According to r2SCAN+rVV10, BiPh3 adsorbed on bare Cu(111) (coverage 0.67 per nm², intact) (remark: at best metastable, as a reacted form is lower in r2SCAN+rVV10) has a shortest adsorbate–surface Bi–Cu distance of 2.66 angstrom.